Simulation summary

| Formula | Method | Nearest-neighbour distance to Zr at the saddle point for the most facile hop [Å] | Perpendicular height at the transition state for the most favourable hop, referenced to the clean surface's highest atom [Å] | Unsigned Hirshfeld spin moment of the adatom in the transition state for the easiest hop [Bohr magnetons] |
|---|---|---|---|---|
| In_1 on Zr(0001) | PBEsol | 2.84 | 2.26 | 0.00 |